DFT results

Q: What does HSE06 give for Ti on Ga's site next to interstitial H in beta-Ga2O3 (C2/m) (on the Ga site with 6 O neighbours at a mean 2.00 Å, net spin 0 μB at charge +2 and 1 μB at charge +1, in a metastable form at charge +1) (remark: the pair isn't bound at some charges; the host also self-traps holes; such energies were too low in their lab check)?
A: The vertical emission energy if radiative (hole capture at charge +1) is 2.12 eV.

Q: What does DD-r2SCAN give for a complex of Be on the Si site and Mg on the Si site in 4H-SiC (Si(h)–Si(h) pair, M = 1 μB (q = -1), M = 0 μB (q = -2), metastable at q = -2) (remark: the spin is unsure; such values missed their lab check)?
A: The vertical emission energy if radiative (electron capture at charge -1) is 1.79 eV, the vertical photoionization energy (electron release from charge -2) is 2.57 eV, the vertical emission energy if radiative (hole capture at charge -2) is 0.93 eV and the vertical photoionization energy (hole release from charge -1) is 1.71 eV.

Task: estimate the HISS result for substitutional Na in C (No. 227) (total magnetic moment 1 μB for q = -2 and 0 μB for q = -3) (remark: an unsure charge correction; such values missed their lab check).
Answer: vertical emission energy if radiative (electron capture at charge -2) 0.59 eV, vertical photoionization energy (electron release from charge -3) 0.90 eV, vertical emission energy if radiative (hole capture at charge -3) 5.12 eV and vertical photoionization energy (hole release from charge -2) 5.42 eV

Task: estimate the r2SCAN result for Al on Hf's site next to a vacancy of O in monoclinic HfO2 (P21/c) (on the O site with 4 Hf neighbours at a mean 2.20 Å, net spin 0 μB at charge -1 and 1 μB at charge -2) (remark: the pair isn't bound at some charges; one charge would lose its carrier to a band; the host also self-traps holes; such energies were too low in their lab check).
Answer: vertical emission energy if radiative (hole capture at charge -2) 3.97 eV